Simulation summary

AgMg5 (space group I4/mcm) (in the AgIn5 lattice) was studied in HSEsol, where its theoretical band gap equals 0.00 eV.
Within vdW-DF2, Ni3Sn2In (space group Cmcm) (remark: doubtful: it includes the strain energy of another functional's geometry) is found to have a ΔHf of 0.11 eV per atom.